Simulation summary

Compound  Space group  Functional  Remark  Calculated onset–gap separation (E_onset − E_gap) [eV]  E_onset (direct absorption, α = 10/μm) [eV]  Linear absorption coefficient (direct transitions, 589 nm) [per μm]  Limiting efficiency of a 0.5-micrometre-thick solar cell based on the direct absorption spectrum [%]
Br₄OTaTl  C2  r²SCAN+rVV10 shifted to the HSE06 gap  -  0.44  3.01  0.00  8.4
CrS₃V  R3̄  r²SCAN shifted to the HSE06 gap  -  0.00  1.63  20  31.7
double perovskite IrLa₂MgO₆  -  r²SCAN shifted to the HSE06 gap  -  0.02  1.61  13  22.8
DyPaS4  P2/m  r²SCAN+rVV10 shifted to the HSE06 gap  4f levels left out  0.33  3.00  0.00  7.9
CuSScSe  C2/m  r²SCAN shifted to the HSE06 gap  -  0.47  2.41  0.84  16.1
FeNa₂S₂  Ibam  r²SCAN shifted to the HSE06 gap  -  0.27  2.63  0.00  12.6
Mo₂S₄Se₂W  P6̄m2  r²SCAN+rVV10 shifted to the HSE06 gap  -  0.87  2.09  11  12.3
AgHgBr2Cl  P21/m  r²SCAN+rVV10 shifted to the HSE06 gap  -  0.14  2.89  2.3  22.9
K2RuBr6  C2/m  r²SCAN+rVV10 shifted to the HSE06 gap  -  0.76  2.57  0.48  15.0
P₁₅Rb  P1̄  r²SCAN+rVV10 shifted to the HSE06 gap  -  0.33  2.60  0.00  14.0
As₄Ba₃Ca₃P₂  P6̄2m  r²SCAN+rVV10 shifted to the HSE06 gap  -  0.71  2.19  7.5  14.8
AlBaIrO₆  P312  r²SCAN shifted to the HSE06 gap  -  0.02  1.30  5.0  32.4
Ba3SrSi2  Pmc21  r²SCAN shifted to the HSE06 gap  -  0.06  1.30  63  17.5
Ba₂BiPaS₆  C2/m  r²SCAN shifted to the HSE06 gap + spin-orbit coupling  -  0.13  2.53  0.00  13.4
CdK₂Se₄Zr  P2/m  r²SCAN+rVV10 shifted to the HSE06 gap  -  0.17  2.41  1.8  23.4
SrGdCuSe2S  Cmcm  r²SCAN shifted to the HSE06 gap  -  0.66  3.25  0.00  8.9
BaLi₃MnN₃  R3̄  r²SCAN shifted to the HSE06 gap  -  0.05  2.49  0.00  16.3
Ba₅Cd₂O₂Sb₄  C2/m  r²SCAN+rVV10 shifted to the HSE06 gap  -  0.07  2.01  12  8.1
MoSe₂Te₂W  P3m1  r²SCAN+rVV10 shifted to the HSE06 gap  -  0.83  1.62  18  11.0
IrO₈Pt₃  P6₃mc  r²SCAN shifted to the HSE06 gap  -  0.02  1.51  16  30.8
CaCdO₂  P4/mmm  r²SCAN shifted to the HSE06 gap  -  1.05  3.95  0.00  3.8
InS₄ScZn  Imma  r²SCAN shifted to the HSE06 gap  -  0.28  3.40  0.00  8.7
CuNa₂S₃Sb  P2₁/c  r²SCAN shifted to the HSE06 gap  -  0.00  2.34  0.00  19.9
F₆ISbSe₆  P2/c  r²SCAN+rVV10 shifted to the HSE06 gap  -  0.06  2.37  0.00  15.3